Computed values

| Crystal | Symmetry | Case | Method | Remark | Result |
|---|---|---|---|---|---|
| (2×1)-reconstructed Ge(100) surface with one Ge–OH and one Ge–H per dimer, all Ge–OH on the same side of the row | - | Cl atom (no bond to the surface; accepting 2 H bonds from O) of reacted SiMe3Cl (split into C3H9Si (on O) and Cl (with no bond to the surface)), adsorbed at a surface density of 0.78 × 10¹⁴ per cm² | r2SCAN ΔSCF on r2SCAN+rVV10 geometries | not checked against measurements; other products may be lower | Cl 2p3/2 binding energy minus that of Cl bonded to Si in gaseous SiMe3Cl -3.03 eV; initial-state part of the Cl 2p3/2 shift (relative to Cl bonded to Si in gaseous SiMe3Cl) -0.97 eV; final-state (screening) part of the Cl 2p3/2 shift (relative to Cl bonded to Si in gaseous SiMe3Cl) -2.06 eV |
| Si(100)-(2×1), with one H on each dimer atom | - | band of the C-C stretch of CH bonded to two C and Hf (2 modes per cell) at the reacting site after the step Si-H* + HfCp(NMe2)3 → Si-Hf(C5H5)(NMe2)2* + HNMe2, 1.2 nm² cell | rev-vdW-DF2 | not checked against measurements; the product may have lower forms | out-of-plane IR intensity per cell 0.3 km/mol |
| gaseous CH2NH2 | - | name: aminomethyl radical | r2SCAN-D4//ωB97X-D3(BJ) | this method's mean absolute error is over its lab check's limit; the ion is at best metastable | adiabatic electron affinity E_ea -0.74 eV |
| orthorhombic Pca2_1 ZrO2:Al (6.25% of cation sites) with compensating vacancies on 1.56% and additional uncompensated vacancies on 1.56% of the O sites | - | σ = 0, one Zr30Al2O62 SQS supercell, coherent polarization reversal with polar/spacer layer exchange | LDA | the same calculation in r2SCAN+rVV10 missed its lab check; real films switch at far lower fields | forward-switching intrinsic E_c, from the steepest gradient of the energy–polarization path 9.4 MV/cm; backward intrinsic coercive field (maximum-slope estimate from the switching path) 4.0 MV/cm |
| paired Al_Hf and V_O at the 180° DW on (010) in o-HfO2 (Pca2_1) | - | Pbca-like wall with tetragonal mode reversed and polar layers in registry, q = +1, defect pair at (0, 0, 0) and (0.25, -0.25, 0.25) in the nonpolar parent cell, 3-fold coordinated O site, one pair per 53 Å² of wall, wall motion with O passing through the cation plane | HSE06 on r2SCAN+rVV10 geometries | not checked against measurements | pristine-wall migration barrier for the same area of wall 0.930 eV |
| amorphous MoO3 with 4.1 OH/nm² (model of the native oxide on Mo) | - | reaction BuPO3H2 → O2P(OH)Bu* + H* (by O-H scission; BuPO3H2 = butylphosphonic acid), 1.46 nm² of surface per supercell | ωB97M-V//r2SCAN+rVV10 | not checked against measurements; one patch of a glass that a learned potential made; the path is probably at a poor site | ΔE_rxn (separated reactants → adsorbed products) -1.43 eV |
| layer-ordered wurtzite AlN with La on 8.33% of cation sites, all in every second (0001) cation layer | - | relaxed lattice, Al44La4N48 simulation cell | PBEsol | - | longitudinal bulk acoustic wave velocity along the c axis, open circuit 9.70 km/s |
| reaction RuO(cod)* → RuO* + cod* on Ru(0001) | - | cod: 1,5-cyclooctadiene | rev-vdW-DF2 | this method missed its lab check; the saddle has no imaginary mode on a rigid slab; DFT didn't follow the whole path | transition-state energy relative to the adsorbed reactant 1.38 eV |
| adsorbed CH2C(CH2)NH2 on the Ni-terminated (100) surface of δ-Ni2Si (axis convention b < a < c) | - | - | rev-vdW-DF2 | this method missed its lab check | E_form (ref. CH4(g), NH3(g), H2(g)) 1.87 eV |
| the reaction Hf(NH2)(HI)I2* → Hf(NH2)I2* + HI* on Hf/N-terminated HfN(100) | - | - | rev-vdW-DF2 | the program warned about an electronic state; freeing the products takes more than this barrier; a reactant or product has no intact minimum | Hf–I distance in the transition state, breaking bond 3.45 Å; ν‡ (magnitude of the imaginary frequency, fixed slab) 28 cm^-1; net Bader charge of the adsorbate at the transition state -0.81 e; ZPVE correction to the forward barrier height 0.00 eV |
| alpha-Al2O3 | R-3c | Ir on Al's site, neutral, 1e20 defects/cm³, averaged over directions | PBEsol (partly with r2SCAN force constants) + T-matrix and Boltzmann transport | the same calculation in r2SCAN missed its lab check | κ_L (300 K, boundary MFP 20 nm) 10.2 W m-1 K-1; κ_L (300 K, boundary MFP 100 nm) 14.7 W m-1 K-1; κ_L (300 K, boundary MFP 1000 nm) 20.1 W m-1 K-1 |
| surface reaction Si2H6(ad) → SiH3SiH2(ad) + H(ad) on the Si termination of C54-TiSi2(111) in the presence of 8.8 preadsorbed Br atoms per nm² | - | slab area 1.36 × 10⁻¹⁴ cm² per cell | RPBE//rev-vdW-DF2 | the surface itself rearranges; the layer rearranges into a higher form than its reference, and a lower one may exist; an adsorbed state may be short-lived; the layer has a lower arrangement that the search missed; the search may have missed a lower arrangement of the layer; may include a further rebuilding of the surface; the layer is metastable | E_a,rev (from separately adsorbed products) 0.91 eV |
| adsorbate-free GaN(10-10) at an in-plane lattice strain of −3.0% | - | neutral Al atom on Ga's site, slab model with a 1.24 nm² lateral cell | RPBE//r2SCAN+rVV10 | r2SCAN+rVV10 missed its lab check | surface segregation energy from the 6th atomic layer, negative if favorable 0.44 eV; segregation energy from the sixth atomic layer to the second atomic layer, negative if favourable -0.02 eV; energy change on moving the atom from the sixth layer to the third layer 0.02 eV; layer-6-to-layer-4 segregation energy, negative values favour segregation 0.01 eV |
| SiCl2CH3(ads) → SiClCH3(ads) + Cl(ads) on Si-terminated NbSi2(10-12) | - | - | RPBE//rev-vdW-DF2 | not checked against measurements | Δ_rE for separately adsorbed species -0.38 eV |
| Cl_O in amorphous In-Ga oxide (In:Ga = 1:5) | - | O site originally coordinated by three Ga atoms at 1.83, 1.95 and 1.95 Å | r2SCAN | a learned potential made the glass; not checked against measurements; one site in one model; in a larger cell the conduction band may take its electrons | transition level ε(-/+) measured down from the CBM -0.75 eV |
| P21/c monoclinic phase of ZrO2 with Al dopants on 6.25% of cation sites and Ta co-dopants on 6.25% | - | Zr28Al2Ta2O64 SQS supercell, one configuration, matched to the polar phase's (001) plane at +2% biaxial strain, own lowest-energy orientation | r2SCAN+rVV10 | not checked against measurements | tr(ε^S)/3 (static, relative) 19.9; static out-of-plane κ at fixed strain, long and twofold axes in the film plane 22.5; orientationally averaged ε_∞ 4.82; lowest principal clamped static permittivity ε^S 16.7; intermediate principal low-frequency dielectric constant at constant strain, ionic plus electronic 20.6; largest eigenvalue of the static dielectric tensor at fixed strain 22.5 |
| gas-phase dissociation Y(SMe)3⁺ → Y(SMe)2⁺ + SMe | - | - | ωB97M-V//ωB97X-D3(BJ) | not checked against measurements | dissociation energy (T = 0 K) 1.58 eV |
| H interstitial close to the Si(001)/Si3N4 interface | - | Δz = 0.5 Å into Si from interface 1, 1 N bonded in the +1 state, 2 Si in the -1 state | HISS | one site in one model; shallow levels aren't counted | charge state stable for all Fermi levels in the Si band gap 1 e |
| beta-trisilicon tetranitride | - | pair made of a H interstitial defect and Ti at the Si position, charge 0, spin 1/2, about Cs symmetry, nucleus: Si with 4 N at 1.67 to 1.78 Å, 2.81 Å from the atom with the most spin | r2SCAN on HSE06 geometries | - | Voronoi atomic spin population ρ 0.011 electrons |
| gaseous Hf(SiMe3)(OMe)3 | - | - | PBE0-D3(BJ) | - | electric dipole moment 2.73 D; orbital energy of the HOMO -5.89 eV; calculated E_LUMO − E_HOMO 5.51 eV; ZPVE 616.5 kJ mol⁻¹; standard molar entropy at 298 K 640 J/(mol K); wavenumber of the strongest IR-active mode in the harmonic approximation 1221 cm^-1 |
| bare TiN(100) | - | surface Ti atom (bonded to 5 N, and to Cl of the adsorbate; 0.1 Å below the adsorbate-free surface's top heavy atom) beside intact adsorbed AlMe2Cl, coverage 0.86 per nm² | r2SCAN ΔSCF on r2SCAN+rVV10 geometries | its lab check passed, but had no case like this; its calibration, in a metal, may not carry over | titanium 2p3/2 electron binding energy below the Fermi level after calibration against a single experimental peak 454.81 eV |
| OH- and H-covered (10-10) face of AlN (one OH on each topmost aluminum, one H on each topmost nitrogen) | - | etch step *Al + *OH + HCl(g) → *Al-Cl + H2O(g) (HCl turning OH into H2O), simulation box with 0.93 nm² in-plane area | transition-state theory on RPBE//r2SCAN+rVV10 | not checked against measurements; a higher saddle may lie on the way; the saddle covers only a later part of the step; the surface is metastable, as it has a lower form | log10 of the elementary-step rate per free surface site in s⁻¹ from the gas at p = 1 Torr and T = 25 °C -10.0; log10 of the elementary-step rate per free surface site in s⁻¹ from the gas at p = 1 Torr and T = 250 °C -4.9; log10 of the elementary-step rate per free surface site in s⁻¹ from the gas at p = 1 Torr and T = 600 °C -2.2 |
| a-InGaZnO4 (cooling rate 270 K/ps) | - | H atom (neighbours Zn at 1.74 Å (which has 3 O), In at 1.91 Å (5 O); nearest O at 2.85 and 2.86 Å) at an O vacancy holding one H (charge 0; as H on metal; the missing O was bonded to 2 In and 2 Zn; nearest metals Zn at 1.9 Å, In at 2.0 Å, In at 2.5 Å, Zn at 2.8 Å and In at 3.5 Å) | LAK on r2SCAN geometries | a learned potential made the glass; this form is never the stable one in HSE06 | s-projected atomic spin population (PAW sphere) 0.006 electrons |
| BaAl2Ge2 | I4/mmm | r2SCAN structure | HSE06 | - | average carrier speed at the Fermi level 5.57 ×10⁵ m/s |
| polar orthorhombic (Pca21) HfO2 with Si on 6.25% of the cation sites and uncompensated vacancies on 3.12% of the O sites | - | stress-free, one quasi-random Hf30Si2O62 cell, single domain, axis 1 the long one and 3 along the polarization as counted from fluorite | LDA | not checked against measurements | stiffness tensor element c11 391 GPa; stiffness tensor element c22 405 GPa; stiffness tensor element c33 374 GPa; stiffness tensor element c23 147 GPa; stiffness tensor element c13 131 GPa; stiffness tensor element c12 169 GPa |
| gallium zinc oxide (amorphous, 1 Ga per 2 Zn) | - | Ga atom (neighbours O at 1.79, 1.81, 1.85 and 1.91 Å; nearest metal Zn at 2.78 Å; 3.56 Å from the defect) at an O vacancy (charge +1; the missing O was bonded to 2 Ga and 2 Zn; nearest metals Ga at 1.7 Å, Zn at 2.4 Å, Zn at 2.7 Å, Ga at 2.9 Å and Zn at 3.3 Å) | HSE06 on r2SCAN geometries | a learned potential made the glass; it may ionize in a larger cell; this form is never the stable one in HSE06 | s-projected atomic spin population (PAW sphere) 0.001 electrons; spin-up minus spin-down p occupancy of the atom's PAW sphere 0.001 electrons; d component of the site-projected spin magnetisation (PAW sphere) 0.001 electrons |
| paired Sr_Hf and V_O at the 180° DW on (010) in o-Hf0.5Zr0.5O2 (Pca2_1) | - | with tetragonal displacements inverted across the wall and no slip of the polar layers, giving local Pbca order, alternating cation planes normal to c, defect associate of charge 0 occupying (0, 0, 0) and (0.25, -0.25, -0.25) in reduced coordinates of the nonpolar parent, 3-fold oxygen site, 53 Å² of wall per associate, wall motion taking oxygen across the cation plane | PBEsol on r2SCAN+rVV10 geometries | not checked against measurements | pristine-wall migration barrier for the same area of wall 0.729 eV |
| α-cristobalite SiO2(101) surface with a single-silanol density of 4.9 nm⁻² | - | reaction O-Sn(NMe2)3* + H2O + H2O → O-Sn(NMe2)2(OH)* + HNMe2 + H2O (co-reactant's ligand exchange; following O-H* + Sn(NMe2)4 → O-Sn(NMe2)3* + HNMe2; the grafted Sn is bonded to one O of the surface), slab model with a 1.63 nm² lateral cell | rev-vdW-DF2//r2SCAN+rVV10 | r2SCAN+rVV10 missed its lab check on barriers | forward reaction barrier from the adsorbed state 0.19 eV; energy of the transition state above the separated reactants -0.99 eV; barrier for the back reaction of the adsorbed products 0.50 eV; overall energy barrier including desorption (largest rise from any state to a later one) 1.30 eV |
| reactant adduct of the vapor-phase abstraction step IrCl3 + SiH3 → IrCl2 + SiH3Cl | - | 2S + 1 = 4 | ωB97X-D3(BJ) | - | d(Ir–Cl) for the bond broken by the reaction 2.31 Å; Mayer bond index of the Ir-Cl bond that the reaction cleaves 0.86; Si–Cl distance (bond formed in the reaction) 3.24 Å; MBO of the Si–Cl bond that forms in the reaction 0.09 |
| indium zinc oxide (amorphous, 1 In per 5 Zn) | - | O atom (bonded to 3 In and 1 Zn; 2.66 Å from the defect) at an O vacancy holding two H (charge 0; as two H on metals; the missing O was bonded to 1 In and 3 Zn; nearest metals Zn at 2.0 Å, Zn at 2.1 Å, In at 2.4 Å, Zn at 2.6 Å and Zn at 2.6 Å) | r2SCAN | not checked against measurements; a learned potential made the glass; with the core hole its sign may differ | O 1s binding energy shift without final-state effects, relative to the O average in the defect-free film -0.12 eV; change in the atom's initial-state O 1s binding energy on introducing the defect -0.12 eV |
| tetragonal (P42/nmc) Hf0.5Zr0.5O2 with Ge on 6.25% of the cation sites | - | clamped to the polar phase's (001) plane at -1% biaxial strain, in its own lowest orientation, one quasi-random Hf15Zr15Ge2O64 cell | PBEsol | not checked against measurements | orientationally averaged ε_∞ 5.30 |
| SiF2CH3 dissociation into CH3 and SiF2 on the Si-terminated (011) surface of PtSi (lattice axes b < a < c) | - | - | r2SCAN+rVV10//rev-vdW-DF2 | not checked against measurements | Δ_rE for separately adsorbed species -0.28 eV |